Simulation summary

Compound, Space group, System, Functional, Remark, Formation energy [eV per atom]
tetragonal As2Pd7Zr, #139, -, HSE06, doubtful: it includes the strain energy of another functional's geometry, -0.72
Ca2H3F, Pmc21, -, PBEsol, -, -1.43
trigonal Cl6GeKV, #149, -, r2SCAN, -, -1.52
orthorhombic Ag3Au3Ti4, #65, -, N12, doubtful: it includes the strain energy of another functional's geometry, -0.10
tetragonal AsSr2, #139, -, optB88-vdW, doubtful: it includes the strain energy of another functional's geometry, -0.95
monoclinic FeMnNi4Pd2, #6, -, PBEsol, -, -0.07
CsRbSn4Br10, I422, -, MS2, doubtful: it includes the strain energy of another functional's geometry, -1.14
monoclinic CoMnNi6Pd2, #5, -, MACE-MPA-0 (machine-learned potential), -, 0.00
hexagonal N3Ti4Zn, #194, -, r2SCAN, -, -1.56
tetragonal BNb4Si, #124, -, PBEsol, -, -0.60
triclinic AgAl2CuSTe3, #1, -, rMS-RPBEl, doubtful: it includes the strain energy of another functional's geometry, -0.41
orthorhombic Co3In2Ni3, #69, -, PBEsol, -, 0.10
monoclinic CsI3Zn, #12, -, HSE06, -, -1.22
SrVAlS4, P4/nbm, -, PBEsol, -, -1.26
Hf2ScRu4In, P2/m, -, r2SCAN, -, -0.65
Mg4Ag3Sn, R-3m, -, r2SCAN+D3(BJ)-ATM+SOC, doubtful: it includes the strain energy of another functional's geometry, -0.17
hexagonal CPd3, #182, -, LAK, doubtful: it includes the strain energy of another functional's geometry, 0.21
monoclinic MoS4V, #8, "two-dimensional (2D) nanosheet, 1 layer", r2SCAN, doubtful: it includes the strain energy of another functional's geometry, -0.97
monoclinic GeLi2RaSe3Te, #8, -, r2SCAN, -, -1.23
Li3Hg2In3Se8, P-4, -, LDA, doubtful: it includes the strain energy of another functional's geometry, -0.68
Sn2Ge2Si3C, Pm, -, r2SCAN, -, 0.36
tetragonal AlNaSe2, #122, -, HSE06, -, -1.19
monoclinic ordered Ba2Zn0.5Hg0.5O3, #9, -, vdW-DF2, doubtful: it includes the strain energy of another functional's geometry, -2.28
monoclinic AgAu6CdMn, #8, -, PET-OMat-S (machine-learned potential), -, -0.12